DFT results

## MnAl₂Si in P6₃/mmc, (213̄0) face
DFT-r2SCAN results
vacuum work function: 4.43 eV